DFT results

Hf3Ir (I-42m)
functional: r²SCAN
formation energy per atom: -0.6 eV atom⁻¹

HfVSi (P4/nmm)
functional: r2SCAN, from the optical spectrum
ω_p,intra: 3.86 eV